Q: What does EOM-CCSD give for Mg2 S1 Se1 [Pnma]?
A: The EOM-CCSD average energy of the F-centre absorption band is 3.34 eV, the position of the lowest-energy component of the F-center band from equation-of-motion CCSD is 2.78 eV and the EOM-CCSD splitting of the F-centre absorption band is 1.08 eV.

Task: estimate the EOM-CCSD result for LiMgOF [P4/mmm].
Answer: EOM-CCSD average energy of the F-centre absorption band 5.56 eV, position of the lowest-energy component of the F-center band from equation-of-motion CCSD 5.53 eV and EOM-CCSD splitting of the F-centre absorption band 0.07 eV